We ran r²SCAN+rVV10 with PBEsol's Born charges and ε∞ on the 16-formula-unit anatase TiO<sub>2</sub> cell containing 1 substitutional In_Ti and 1 interstitial H_i (lowest-energy configuration located, no residual stress, space group Pm, ideal anatase a ≤ b, single domain, 0 K, constant-strain (clamped) conditions) (remark: this method missed its lab check; the cell is polar, so this may be a frozen ferroelectric's response) and found that its mean zero-frequency dielectric permittivity ε(0) is 61.6, its static dielectric constant along a is 99.0, its static dielectric tensor component ε<sub>bb</sub> is 59.4 and its static dielectric constant along c is 26.3.

When the reaction Si-O + HCl → Si-Cl + H-O of one molecule with one Si-O bond in SiO<sub>2</sub> (amorphous, densified) (lowest value found among bonds of this type) is calculated with r²SCAN on r²SCAN+rVV10 geometries (remark: barely checked against measurements; the glass is a bond-switching model; probably about 0.2 eV too low, to judge by coupled cluster on molecules; a higher saddle may lie on the way), the TS energy (relative to the isolated molecule and bare glass) is 0.94 eV.

When interstitial Mg (Mg<sub>i</sub>) in Ti<sub>5</sub>Si<sub>3</sub> [P6<sub>3</sub>/mcm] is calculated with RPBE on r²SCAN geometries (remark: not checked against measurements), the solution energy of Mg relative to bulk Mg is 2.68 eV.

When a Re atom occupying an Y lattice site (ReY) in YAl<sub>3</sub>N<sub>4</sub> [Cm] (chemically ordered alloy, growth conditions giving the lowest formation energy, Δμ(Re) = 0 eV, Δμ(Y) = -2.89 eV with respect to elemental Re and Y) is calculated with r²SCAN with HSE06 band edges (remark: the host itself is unstable; the chemical potentials are unsure; an unsure finite-size correction; not checked against measurements), the formation energy in the +4 charge state with the Fermi level at the valence band maximum is -4.55 eV, the formation energy in the +3 charge state with the Fermi level at the valence band maximum is -4.27 eV and the formation energy in the -3 charge state with the Fermi level at the valence band maximum is 12.79 eV.

When initially bare Ru(10-10), after adsorbing 26.2 F per nm² (0.92 nm² cell) is calculated with r²SCAN+rVV10 (remark: a rebuilt layer, which a real surface needn't reach; its electronic state is in doubt; r2SCAN+rVV10's magnetism here may be an artefact), the mean net atomic charge (Bader) of added F with 3 Ru neighbors is -0.63 e and the mean F-Ru bond distance for added F coordinated to 3 Ru is 2.192 Å.

When interstitial Cr in zinc-blende SiGe [F-43m] (an ordered alloy, charge +1, spin 5/2, about Td symmetry, nucleus: Cr with 4 Si at 2.51 Å and 6 Ge at 2.81 to 2.82 Å, part of the defect and with the most spin) is calculated with DD-PBE0 on HSE06 geometries (remark: not checked against measurements), the eQV_zz/h at the ⁵³Cr nucleus is 0.00 MHz.

We ran DFT-r2SCAN on cleavage on the (110) plane of BaZrO3 [Pm-3m] (cubic perovskite structure, a cut that shares one atomic plane's atoms between the two sides, with O outermost on both sides) (remark: this cut was chosen for its relaxed work, and a flat one may break fewer bonds) and found that its unrelaxed E<sub>sep</sub> (opening δ = 0.15 Å) is 0.116 J/m^2, its unrelaxed E<sub>sep</sub> (opening δ = 0.3 Å) is 0.404 J/m^2, its unrelaxed E<sub>sep</sub> (opening δ = 0.45 Å) is 0.787 J/m^2, its unrelaxed E<sub>sep</sub> (opening δ = 0.6 Å) is 1.211 J/m^2, its unrelaxed E<sub>sep</sub> (opening δ = 0.8 Å) is 1.778 J/m^2 and its unrelaxed E<sub>sep</sub> (opening δ = 1.05 Å) is 2.423 J/m^2.

We ran harmonic transition-state theory on optB88-vdW//rev-vdW-DF2 on the Ti(CH<sub>3</sub>)Cl<sub>3</sub>* → Ti(CH<sub>2</sub>)Cl<sub>3</sub>* + H* step on Si-terminated C54-TiSi<sub>2</sub>(111) at an H precoverage of 17.6 nm⁻² (slab cell with a surface area of 1.36 nm²) (remark: the same calculation in rev-vdW-DF2 missed its lab check on clean surfaces' barriers; the layer has a lower arrangement that the search missed; the surface itself rearranges; the layer rearranges into a higher form than its reference, and a lower one may exist; the search may have missed a lower arrangement of the layer; may include a further rebuilding of the surface; may be too fast, as any rise to the separated fragments isn't counted) and found that its log10(reaction probability per collision from the gas) at 300 °C, site blocking by the layer ignored is -14.1.